Simulation summary

We ran PBEsol on the band of the C-C stretch of CH3 bonded to C (mixed with the C-C stretch of CH2 bonded to C and Si; one mode per cell) at the reacting site after the step O-H* + Si(nPr)(OMe)3 → O-Si(nPr)(OMe)2* + MeOH on α-cristobalite SiO2(101) with 4.9 single silanols per nm² (1.6 nm² cell) (remark: the product may have lower forms) and found that its average length of the stretching bonds is 1.519 Å.